Within rigid-ion Morse (force field), α-quartz germanium dioxide (P3₁21) is found to have a relative energy E_rel (reference: P3221 structure) of 0.00 meV per atom.